polar o-ZrO$_{2}$ with 3.12% of the cations replaced by Pb and 1.56% of the O sites left vacant as compensation (zero stress, one Zr$_{31}$PbO$_{63}$ SQS supercell, best unconstrained minimum-energy path found for switching 32 f.u.) was studied in HSE06 on r²SCAN+rVV10 geometries, where its theoretical bandgap (at the transition state) equals 4.2 eV. antipolar orthorhombic (Pbca) HfO2 with N on 9.38% of the anion sites and compensating vacancies on 4.69% of the O sites (stress-free, Hf32O55N6 cell) was studied in HSE06 on r²SCAN+rVV10 geometries (remark: not checked against measurements), where its theoretical bandgap (counting any defect levels) equals 4.9 eV. Within HSE06 on r²SCAN+rVV10 geometries, wurtzite AlN alloyed with Sc at 27.1% of the cation sites ((0001) film, in-plane biaxial strain -1%, a single quasi-random Al$_{35}$Sc$_{13}$N$_{48}$ configuration) (remark: this method missed its lab check) is found to have a theoretical bandgap (counting any defect levels) of 4.9 eV. Sc,W-codoped polar orthorhombic HfO$_{2}$ (Pca2₁) with 6.25% Sc and 3.12% W on the cation sites (zero external stress, random alloy modelled by one Hf$_{29}$Sc$_{2}$WO$_{64}$ SQS) was studied in DFT-HSE06 (remark: not checked against measurements), where its theoretical bandgap (counting any defect levels) equals 4.1 eV. Si-doped layered hexagonal Al$_{0.67}$Sc$_{0.33}$N with charge-compensating cation vacancies (Si on 18.8%, vacancies on 6.25% of cation sites), layers held flat (zero external stress, random alloy modelled by one Al$_{20}$Sc$_{16}$Si$_{9}$N$_{48}$ SQS) was studied in DFT (LDA) (remark: the same calculation in HSE06 missed its lab check), where its theoretical bandgap (counting any defect levels) equals 1.3 eV. Within DFT (LDA), Pca2₁ HfO$_{2}$ with 6.25% Ti on the cation sites ((111) film, in-plane biaxial strain -1%, a single quasi-random Hf$_{30}$Ti$_{2}$O$_{64}$ configuration) (remark: not checked against measurements) is found to have a theoretical bandgap (counting any defect levels) of 3.1 eV. wz-Al$_{0.75}$Sc$_{0.25}$N with Ge and compensating vacancies on 12.5% and 4.17% of the cation lattice sites, respectively (zero external stress, single Al$_{28}$Sc$_{12}$Ge$_{6}$N$_{48}$ SQS cell, concerted ferroelectric switching via layered hexagonal geometry) was studied in HSE06 on r²SCAN+rVV10 geometries, where its theoretical bandgap (at the transition state) equals 3.4 eV. wurtzite AlN with 8.33% Ca and 8.33% Zr on the cation sublattice ((0001) film, in-plane biaxial strain +2%, a single quasi-random Al$_{40}$Ca$_{4}$Zr$_{4}$N$_{48}$ configuration) was studied in HSE06 on r²SCAN+rVV10 geometries (remark: this method missed its lab check), where its theoretical bandgap (counting any defect levels) equals 3.4 eV. wurtzite Al$_{0.67}$Sc$_{0.33}$N alloyed with B at 16.7% of the cation sites ((0001) film, in-plane biaxial strain -2%, a single quasi-random Al$_{24}$Sc$_{16}$B$_{8}$N$_{48}$ configuration) was studied in DFT-PBEsol (remark: the same calculation in HSE06 missed its lab check), where its theoretical bandgap (counting any defect levels) equals 2.3 eV. Within DFT-PBEsol, anatase TiO$_{2}$ co-doped with 4 Mg and 8 Ta on Ti sites per 12 formula units (lowest-energy config. found, stress = 0, SG P$\bar{1}$) (remark: not checked against measurements) is found to have a theoretical bandgap of 3.4 eV. Within HSE06 on r²SCAN+rVV10 geometries, GaN:Sc (41.7 cat%), layered hexagonal structure with the layers fixed flat (on a wurtzite-phase (0001) template at -2% epitaxial strain, single quasirandom Ga$_{28}$Sc$_{20}$N$_{48}$ supercell) (remark: this method missed its lab check) is found to have a theoretical bandgap (counting any defect levels) of 3.3 eV. Within DFT-r2SCAN, layered hexagonal (held flat) GaN with La on 25% of the cation sites (stress-free, one quasi-random Ga36La12N48 cell) (remark: the same calculation in HSE06 missed its lab check) is found to have a theoretical bandgap (counting any defect levels) of 1.0 eV. Within DFT-r2SCAN, wurtzite AlN alloyed with Sc at 29.2% of the cation sites (zero external stress, random alloy modelled by one Al$_{34}$Sc$_{14}$N$_{48}$ SQS) (remark: the same calculation in HSE06 missed its lab check) is found to have a theoretical bandgap (counting any defect levels) of 3.8 eV. Within HSE06 on r²SCAN+rVV10 geometries, polar orthorhombic (Pca21) HfO2 with Al on 6.25% of the cation sites and compensating vacancies on 1.56% of the O sites, with the dopants filling adjacent cation planes in turn, normal to the polar phase's c axis (stress-free, Hf30Al2O63 cell) (remark: not checked against measurements) is found to have a theoretical bandgap (counting any defect levels) of 5.9 eV. Within HSE06 on r²SCAN+rVV10 geometries, ZrO$_{2}$ (polar orthorhombic, Pca2_1) co-doped with La on 6.25% and Ga on 6.25% of cation sites, with charge-compensating vacancies on 3.12% of the O sublattice (zero external stress, random alloy modelled by one Zr$_{28}$La$_{2}$Ga$_{2}$O$_{62}$ SQS) (remark: not checked against measurements; the polar phase is strongly distorted) is found to have a theoretical bandgap (counting any defect levels) of 5.1 eV. Within DFT-HSE06, Hf$_{0.5}$Zr$_{0.5}$O$_{2}$ with the monoclinic P21/c structure, Ba acceptors on 9.38% of the cation sublattice, O-site vacancies (4.69%) providing charge compensation (zero external stress, random alloy modelled by one Zr$_{15}$Hf$_{14}$Ba$_{3}$O$_{61}$ SQS) (remark: not checked against measurements) is found to have a theoretical bandgap (counting any defect levels) of 5.2 eV. planar-constrained hexagonal h-GaN with 12.5% of the cations replaced by Zn and 12.5% by Si (zero external stress, random alloy modelled by one Ga$_{36}$Zn$_{6}$Si$_{6}$N$_{48}$ SQS) was studied in HSE06 on r²SCAN+rVV10 geometries (remark: this method missed its lab check), where its theoretical bandgap (counting any defect levels) equals 2.4 eV. a bilayer of H-MoSTe (S-Mo-Te from the bottom) on WSe2 in AbA BcB stacking (sites labeled bottom to top, uppercase for anions and lowercase for cations, strained to the same lattice parameter) was studied in HSE06 on r²SCAN+rVV10 geometries (remark: not checked against measurements), where its theoretical bandgap equals 0.8 eV. (Mg, V)-codoped AlN in the rocksalt structure (33.3% and 16.7% of cation sites, respectively) (zero external stress, random alloy modelled by one Al$_{24}$Mg$_{16}$V$_{8}$N$_{48}$ SQS) was studied in HSE06 on r²SCAN+rVV10 geometries (remark: this method missed its lab check), where its theoretical bandgap (counting any defect levels) equals 1.7 eV. the 180° domain wall on (11-20) in wurtzite BeO (the armchair inversion boundary, at -2% biaxial strain across the polar axis) was studied in r²SCAN+rVV10 (remark: not checked against measurements; small changes of the gap are unreliable), where its theoretical bandgap (of a single domain, on the supercell's k-mesh) equals 8.8 eV, its theoretical bandgap (with the walls, on the supercell's k-mesh) equals 8.9 eV, its E$_{VBM}$ − E$_{VBM}$(single domain) equals -0.03 eV and its conduction band edge energy referenced to the single-domain conduction band edge equals -0.01 eV. Within DFT-PBEsol, P21/c HfO$_{2}$ with 6.25% of the cations replaced by La and 6.25% by Ta (coherent with the (001) plane of the polar phase at -2% biaxial strain, in its own most stable orientation, one SQS supercell (Hf$_{28}$La$_{2}$Ta$_{2}$O$_{64}$)) (remark: not checked against measurements) is found to have a theoretical bandgap (counting any defect levels) of 3.6 eV. AbA/CaC/AcA-stacked 3-layer MoS$_{2}$ (sites labeled bottom to top, uppercase for anions and lowercase for cations) was studied in rev-vdW-DF2 (remark: not checked against measurements), where its theoretical bandgap equals 1.1 eV. the perovskite polymorph of BaSnO$_{3}$ (I4/mcm phase, (001) film, biaxial strain of -2%) was studied in DD-PBE0 on r²SCAN+rVV10 geometries (remark: not checked against measurements), where its theoretical bandgap equals 3.4 eV. polar orthorhombic (Pca21) Hf0.5Zr0.5O2 with Sc on 6.25% of the cation sites and compensating vacancies on 1.56% of the O sites (clamped to the polar phase's (111) plane at -2% biaxial strain, in its own lowest orientation, one quasi-random Hf15Zr15Sc2O63 cell) was studied in HSE06 on r²SCAN+rVV10 geometries (remark: not checked against measurements), where its theoretical bandgap (counting any defect levels) equals 5.0 eV.